compound, symmetry, case, functional, result
Ti2PdCuGa4 intermetallic, "Amm2, no. 38", -, PBEsol, mean atomic volume 15.0 Å^3/atom
tantalum manganese sulfide (TaMn2S6), "C2/m, no. 12", spins alternating (010) planes, rev-vdW-DF2, net magnetic moment μ 0.00 μ_B/atom